| Crystal | Symmetry | System | Method | Remark | Energy of formation [eV] |
|---|---|---|---|---|---|
| Al₄TaTi | Cmcm | neutral nitrogen at an interstitial site, 36-atom cell, from the pure elements | LDA | doubtful: it includes the strain energy of another functional's geometry | -1.92 |
| Hg₇CdS₃Te₅ | P1 | neutral sulfur vacancy (site 2 of 3), 32-atom cell, from the pure elements | HSE06 | doubtful: it includes the strain energy of another functional's geometry | 0.98 |
| SnLa₈Sb₃Te₄ | R-3m | neutral lanthanum vacancy (next to 3 Sb and 3 Te), 32-atom cell, from the pure elements | PBEsol | - | 3.32 |
| Mg₂NaRbP₂ | P4mm | neutral rubidium vacancy, 24-atom cell, from the pure elements | AM05 | doubtful: it includes the strain energy of another functional's geometry | 2.07 |
| In₆P₂As₃Sb | P1 | neutral antisite arsenic on the indium sublattice (site 6 of 6), 24-atom cell, from the pure elements | r2SCAN | - | 1.99 |
| Au₂RhSc | P4/mmm | neutral scandium vacancy, 32-atom cell, from the pure elements | r2SCAN-L | doubtful: it includes the strain energy of another functional's geometry | 3.28 |
| PtNiAgO₄ | Imma | neutral oxygen vacancy (next to 1 Ag, 1 Ni and 2 Pt), 28-atom cell, from the pure elements | r2SCAN | - | 1.96 |
| In₄Au₃La | P4/mmm | neutral indium interstitial, 32-atom cell, from the pure elements | optPBE-vdW | doubtful: it includes the strain energy of another functional's geometry | 1.81 |
| GaCo₂Ge₂ | P-3m1 | neutral gallium interstitial, 30-atom cell, from the pure elements | mBEEF | doubtful: it includes the strain energy of another functional's geometry | 2.18 |
| PdMoTiZr | F-43m | neutral titanium vacancy, 32-atom cell, from the pure elements | TM | doubtful: it includes the strain energy of another functional's geometry | 4.03 |
| In₂AgNaTe₄ | I-4 | neutral sodium vacancy, 32-atom cell, from the pure elements | PBEsol | - | 2.19 |
| Al₂GaAu₃ | P2₁/m | neutral gold vacancy (next to 3 Al, 3 Au and 3 Ga), 24-atom cell, from the pure elements | r2SCAN+D3(BJ)-ATM | - | 1.11 |
| Zr3Ti3CoSe2 | P31m | neutral Se vacancy, 27-atom cell, from the pure elements | PBEsol | - | 4.74 |
| WTiK₂N₄ | I-4 | neutral potassium vacancy (site 1 of 2), 40-atom cell, from the pure elements | r2SCAN+D3(BJ)-ATM | - | 3.29 |
| ordered HfSe₁.₂₅Te₀.₇₅ | Pm | neutral hafnium vacancy (next to 3 Se and 3 Te), 24-atom cell, from the pure elements | LDA | doubtful: it includes the strain energy of another functional's geometry | 5.59 |
| SnGa₄Pt₃Sr₂ | P-4m2 | neutral gallium vacancy (site 1 of 3), 30-atom cell, from the pure elements | HSE06 | doubtful: it includes the strain energy of another functional's geometry | 1.78 |
| Mo₃WS₄Se₄ | Pmm2 | neutral antisite selenium on the molybdenum sublattice (site 1 of 3), 24-atom cell, from the pure elements | r2SCAN | doubtful: it includes the strain energy of another functional's geometry | 6.29 |
| Zn₄NbTi | F-43m | neutral niobium vacancy, 24-atom cell, from the pure elements | vdW-DF3-opt2 | doubtful: it includes the strain energy of another functional's geometry | 1.78 |
| NiTi₅Zr₂Si₈ | Pm | neutral silicon vacancy (site 1 of 8), 32-atom cell, from the pure elements | r2SCAN | - | 1.65 |
| HgCd₄SeTe₄ | Cm | neutral tellurium vacancy (next to 4 Cd), 30-atom cell, from the pure elements | HSE06 | doubtful: it includes the strain energy of another functional's geometry | 2.94 |
| WZrGe | Pnma | neutral germanium vacancy, 24-atom cell, from the pure elements | HSE06 | doubtful: it includes the strain energy of another functional's geometry | 3.90 |
| Ir₅Ta₃ | Cmmm | neutral iridium vacancy (site 2 of 3), 32-atom cell, Ir-rich | PET-MAD-S 1.6 (machine-learned potential) | - | 3.56 |
| Zn₇Pt₄Ba₃ | P-1 | neutral zinc interstitial, 28-atom cell, from the pure elements | LDA | doubtful: it includes the strain energy of another functional's geometry | 0.19 |
| Ni₄Pd₂PtFe | Pmmm | neutral antisite platinum on the palladium sublattice, 32-atom cell, from the pure elements | r2SCAN | doubtful: it includes the strain energy of another functional's geometry | -0.42 |